Simulation summary

Ge6SiC (space group P3m1)
functional: N12
average volume per atom: 19.5 Å^3/atom

AgH2OCl (space group Pmma), -1% biaxial strain in the (001) plane
functional: DFT (PBEsol)
computed VBM–CBM gap: 1.43 eV

Fe7Pb (space group I4/mmm)
functional: DFT (PBEsol)
average volume per atom: 12.4 Å^3/atom

In2Al10AsP7Sb4 (space group Cm), same cell size and shape as Ga2Al10AsP7Sb4
functional: DFT (r2SCAN)
mean nearest-neighbour distance: 2.433 Å
⟨d⟩ from the In site to its 4 NNs: 2.510 Å

C3H6NSb (space group C2/c), under an applied pressure of 3 GPa
functional: r2SCAN+D3(BJ)
remark: without LO-TO splitting
highest-frequency Γ mode without LO–TO splitting: 3206 1/cm

HgZn4S2Se3 (space group R3m)
functional: SevenNet-l3i5 (machine-learned potential)
lowest optical phonon frequency at Γ (imaginary shown as negative): 25.30 1/cm

ScNbN2 (space group P63/mmc)
functional: DFT (PBEsol)
average volume per atom: 10.6 Å^3/atom

MgTiZn (space group P4/nmm), on the lattice of MgHfZn
functional: r2SCAN+rVV10
DOS near EF (about ±0.2 eV): 0.660 states/eV per atom

Sc6In2BN (space group P4/mmm)
functional: SevenNet-0 (machine-learned potential)
VRH shear modulus G: 25.87 GPa
Hill-averaged Young's modulus: 70.21 GPa
single-crystal elastic constant C11: 147.6 GPa
single-crystal elastic constant C12: 38.35 GPa
single-crystal elastic constant C13: 53.99 GPa
single-crystal elastic constant C33: 149.1 GPa

K8NaLi3Sb4 (space group Imm2)
functional: PET-MAD-S 1.6 (machine-learned potential)
average volume per atom: 35.3 Å^3/atom

MgRh4CoGa2 (space group P4/mmm), +1.2% shear strain between [001] and [110]
functional: DFT (PBEsol)
mean nearest-neighbour distance: 2.568 Å
shortest Rh–X distance (X in the first shell): 2.553 Å
longest Rh–neighbour distance in the first coordination sphere: 3.107 Å

Zr4Nb4Mo (space group I4/mmm)
functional: PBEsol+DMFT
largest paramagnetic-state d-shell local moment at long times: 0.153 Bohr magnetons
maximum equal-time d-shell moment: 1.758 Bohr magnetons
quasi-particle mass in units of the bare band mass: 1.074